cubic V-Fe-Co-Ga compound VFeCoGa (F-43m, #216), neutral vacant gallium site, 32-atom cell, from the pure elements by GGA-PBEsol => defect formation energy 2.7 eV
cubic scandium zinc oxide (Sc3ZnO) (Pm-3m, #221), neutral vacant oxygen site, 40-atom cell, from the pure elements by HSE (remark: doubtful: it includes the strain energy of another functional's geometry) => defect formation energy 7.2 eV
Ir-Ni compound IrNi4, (100) film, about 8 Å thick ({310} on the underlying cubic axes), with Pt for the outermost Ni by GGA-PBEsol => theoretical band gap 0.0 eV
Y8GaGe3Te4 (R-3m), As substituting for Ge, 1 in 6 by GGA-PBEsol => density of states within about 0.4 eV of the Fermi level 0.388 states/eV per atom